Simulation summary

[r²SCAN+U] BaCa2CuF8 in P-1: largest sphere-integrated spin magnetisation = 0.78 Bohr magnetons
[r2SCAN meta-GGA] hafnium arsenide (Hf3As2) in #62: average Bader volume of Hf = 16.3 Å^3, average Bader volume of As = 24.0 Å^3
[r2SCAN meta-GGA] Zr2FePd9 in P4/mmm: bulk elastic modulus = 185 GPa
[r2SCAN meta-GGA] barium gallium germanide (Ba3Ga3Ge2) in #63: ε″ (interband, 3 eV) = 13, ε″ (interband, 5 eV) = 6.6
[HSE06 hybrid DFT] BiMgO2F in #99: calculated minimum direct band gap = 3.98 eV, calculated Eg (with SOC) = 3.17 eV, calculated direct band gap with SOC = 3.60 eV
[r2SCAN meta-GGA] Ca4NiSn8 intermetallic in #25: enthalpy of formation = -0.4 eV atom⁻¹
[r2SCAN meta-GGA] MgGaAl intermetallic in #62: spectral reflectance R(λ) at 450 nm = 76 %, spectral reflectance R(λ) at 550 nm = 73 %, spectral reflectance R(λ) at 633 nm = 66 %, spectral reflectance R(λ) at 650 nm = 65 %
[r²SCAN+rVV10] C13H12N4O9S in #2: occupation n_2p per C atom = 2.7, normalized first moment of the occupied C 2p projected density of states about the VBM = -4.89 eV, occupation n_1s per H atom = 0.6, normalized first moment of the occupied H 1s projected density of states about the VBM = -6.57 eV, occupation n_2p per O atom = 4.6, normalized first moment of the occupied O 2p projected density of states about the VBM = -3.44 eV
[r²SCAN+rVV10] Fr2AuSbCl6 in #225: average volume per atom = 30 Å3/atom
[r2SCAN meta-GGA] Sc2Ni2Sn intermetallic in #127: electronic DOS at the Fermi energy = 0.70 per eV per atom
[r2SCAN meta-GGA] Ag2(O2)F3 in #2: occupation n_4d per Ag atom = 9.5, occupied Ag 4d band center relative to the Fermi level = -2.34 eV, occupation n_2p per O atom = 3.8, occupied O 2p band center relative to the Fermi level = -6.26 eV, occupation n_2p per F atom = 5.7, occupied F 2p band center relative to the Fermi level = -3.52 eV
[r²SCAN shifted to the HSE06 gap+SOC] rubidium sodium neptunium oxide (Rb2NaNp3O12) in #166: calculated absorption onset relative to the band gap = 0.21 eV, direct absorption edge (α = 10 μm⁻¹) = 2.98 eV, α at 589 nm (direct transitions only) = 0.00 per μm, maximum theoretical PV efficiency for a 0.5-micrometer-thick absorber (direct absorption only) = 11.7 %
[HSE06 hybrid DFT] TlIn2GaCl6 in R3: calculated band gap = 3.0 eV
[HSE06 hybrid DFT] Ba2Co2PaO6 in R-3m: calculated band gap = 3.2 eV
[r²SCAN+rVV10] barium holmium sulfide (BaHo2S4) in #62: G-modulus = 37.0 GPa, modulus of elasticity in tension = 94.0 GPa, ν = 0.27, ρ = 5.63 g/cm3, incompressibility K = 67.8 GPa, universal elastic anisotropy index = 0.10; vs experiment: density 5.5 g/cm³ (CaFe2O4 type, X-ray density)
[r2SCAN meta-GGA] lanthanum nickel palladium silicide (La2NiPdSi4) in #38: electronic DOS at the Fermi energy = 0.41 per eV per atom
[r2SCAN meta-GGA] lithium silver zinc fluoride (Li2Ag2ZnF6) in #12: density of states effective mass for electrons = 0.62 m0, CB effective density of states at 300 K = 1.2e+19 cm⁻³, hole mass = 3.8 m0, density of states effective mass of holes = 12 m0, effective density of states for holes at T = 300 K = 9.9e+20 cm⁻³, splitting of the top two valence bands = 0.05 eV
[r2SCAN meta-GGA] Sr3Ni4Ga4 in I-43m: absolute value of eQV_zz/h at the nickel nucleus = 1.75 MHz, highest Ni NQR frequency = 0.874 MHz, main component Vzz of the EFG tensor at Ga = -9.10 ×10²¹ V/m², Ga quadrupolar asymmetry parameter ηQ = 0.00, absolute value of eQV_zz/h at the gallium nucleus = 37.6 MHz, highest Ga NQR frequency = 18.8 MHz
[r²SCAN shifted to the HSE06 gap] NaCrSeS in #160: calculated absorption onset relative to the band gap = 0.56 eV, direct absorption edge (α = 10 μm⁻¹) = 2.56 eV, α at 589 nm (direct transitions only) = 0.00 per μm, maximum theoretical PV efficiency for a 0.5-micrometer-thick absorber (direct absorption only) = 10.4 %
[r2SCAN meta-GGA] Pd8SbAs2 in C2/m: enthalpy of formation = -0.4 eV atom⁻¹
[r2SCAN meta-GGA] niobium chromium carbide (Nb2Cr2C3) in #12: elastic constant C44 = 151 GPa, elastic constant C55 = 119 GPa, elastic constant C66 = 203 GPa, elastic constant C15 = -1.9 GPa, elastic constant C25 = -32.2 GPa, elastic constant C35 = 3.1 GPa
[r2SCAN meta-GGA] In4Ga2Bi in Cmmm: average volume per atom = 26 Å3/atom
[r2SCAN meta-GGA] cesium rubidium technetium oxide (Cs3RbTc2O8) in #12 (remark: Some of its fitted couplings may be false, so none of these values can be relied on): Weiss temperature θW = 1.6 K
[r²SCAN+rVV10] AlSbO3 in P212121: elastic constant C11 = 93.0 GPa, elastic constant C12 = 28.6 GPa, elastic constant C13 = 28.8 GPa, elastic constant C22 = 100 GPa, elastic constant C23 = 15.8 GPa, elastic constant C33 = 32.4 GPa
[r²SCAN+rVV10] strontium lead antimonide (SrPb2Sb2) in #166: elastic constant C11 = 75.2 GPa, elastic constant C12 = 21.0 GPa, elastic constant C13 = 22.7 GPa, elastic constant C33 = 39.3 GPa, elastic constant C44 = 25.7 GPa, elastic constant C14 = -12.6 GPa
[r2SCAN meta-GGA] Ba4GeSb in C2/c: density of states at the Fermi level with spin-orbit coupling = 0.48 per eV per atom
[r2SCAN meta-GGA] lead telluride (Pb8Te) in #139: shortest Pb–Pb distance = 3.47 Å, closest Pb–Te contact distance = 3.50 Å
[r²SCAN+rVV10] C5H3ClCuNS in #14: occupation n_1s per H atom = 0.6, normalized first moment of the occupied H 1s projected density of states about the VBM = -7.43 eV, occupation n_3p per S atom = 4.4, normalized first moment of the occupied S 3p projected density of states about the VBM = -3.90 eV, occupation n_3p per Cl atom = 5.0, normalized first moment of the occupied Cl 3p projected density of states about the VBM = -5.23 eV
[r2SCAN meta-GGA] LaMg2Ag intermetallic in #63: ε″ (interband, 3 eV) = 5.3, ε″ (interband, 5 eV) = 4.3
[r²SCAN+rVV10] HgIn4I2Br2 in #12: density of states effective mass for electrons = 1.4 m0, CB effective density of states at 300 K = 4.1e+19 cm⁻³, splitting between the lowest and second-lowest conduction bands = 0.55 eV, hole mass = 0.23 m0, density of states effective mass of holes = 0.57 m0, effective density of states for holes at T = 300 K = 1.1e+19 cm⁻³
[r2SCAN meta-GGA] kasolite (PbUSiO6·H2O): ratio of bulk to shear moduli (K/G) = 1.98, vl = 4.22 km/s, speed of sound (transverse waves) = 2.32 km/s, average sound velocity = 2.58 km/s, characteristic Debye temperature Θ = 331 K, minimum lattice contribution to the thermal conductivity = 0.91 W/(m K)
[r²SCAN+U] strontium niobium vanadium oxide (Sr2NbVO6) in #87: in-plane electron effective mass m*ab = 0.44 m0